| crystal | space group | case | method | result | measured |
|---|---|---|---|---|---|
| orthorhombic MgAl2SiN4 | Pmn2_1, #31 | V(N)^0 center, N-rich conditions | r2SCAN | formation energy E_f 6.04 eV | - |
| monoclinic Sn5O6 | P2/c, #13 | - | r2SCAN+rVV10 | mass per unit volume 6.32 g/cm³; energy relative to the most stable decomposition products 61 meV/atom; cohesive energy 4.67 eV per atom | - |
| rhombohedral Rh2Ge3Te3 | R-3, #148 | - | r2SCAN+rVV10, without spin-orbit coupling, over all directions | electron effective mass 1.02 m₀ | - |
| orthorhombic HfTi2AlN | Cmcm, #63 | - | r2SCAN | magnetization M 0.00 μB/atom | - |
| anti-ThCr2Si2-type Gd2BiO2 | - | - | r2SCAN+rVV10 | magnetization M 0.00 μB/atom | - |
| rhombohedral Na3Y3HgO7 | R3, #146 | - | HSE06 | volume 13.4 Å^3/atom | - |
| orthorhombic LiCa2YSeS3 | Pnma, #62 | - | r2SCAN | B_0 48 GPa | - |
| rhombohedral KZr3P2S2 | R-3m, #166 | - | r2SCAN | shear modulus of elasticity 49.6 GPa; E-modulus 125 GPa | - |
| triclinic copper(II) chromate (1 0 0) surface | P-1, #2 | - | r2SCAN+U+rVV10 | specific surface energy 0.27 J m-2 | - |
| monoclinic Cu2SiSe2S | Cc, #9 | - | HSE06 | calculated E_g 1.74 eV | - |
| Li3Zn4AsS8 | P-4 | - | r2SCAN | magnetization M 0.00 μB/atom | - |
| trigonal Be12GeSi8B3C9N3 | P31m, #157 | - | r2SCAN | heat of formation -0.34 eV per atom | - |
| hexagonal MgBeSi2C3 | P6_3/mmc, #194 | - | r2SCAN | magnetization M 0.00 μB/atom | - |
| trigonal Ca2Y2Se5 | P-3m1, #164 | - | r2SCAN+rVV10 | calculated E_g^dir 2.66 eV | - |
| monoclinic Ca7La4Ge6 (1 0 0) surface | C2/m, #12 | - | r2SCAN | specific surface energy 0.62 J m-2 | - |
| orthorhombic AgCu2TaSe4 | Pma2, #28 | - | DD-r2SCANH with spin-orbit coupling | calculated E_g 2.68 eV | - |
| tetragonal HgBeTe2 (1 0 2) surface | P-42c, #112 | - | r2SCAN+rVV10 | specific surface energy 0.37 J m-2 | - |
| tetragonal Ba3NiScSiO4 | P4/nmm, #129 | - | r2SCAN+rVV10 | B_0 88 GPa | - |
| trigonal RbTa8C4Se8 | P-3m1, #164 | - | r2SCAN | magnetization M 0.00 μB/atom | - |
| Rb5LaBi4Te10 | C2/m | - | r2SCAN+rVV10 | mass per unit volume 5.74 g/cm³; energy relative to the most stable decomposition products 5 meV/atom; cohesive energy 3.11 eV per atom | - |
| Sr2NiBi | Pnma | (011) surface | PBEsol | work function 2.36 eV | - |
| orthorhombic SrCu2Te2 | Pnma, #62 | - | r2SCAN | calculated E_g 1.07 eV | - |
| Si4C4F | P-3m1 | - | HSE06 | calculated E_g^dir 3.22 eV | - |
| zinc-blende aluminum arsenide (1 1 0) surface | - | - | r2SCAN | ionization potential 5.61 eV | AlAs (F-43m): ionisation energy = 6 eV |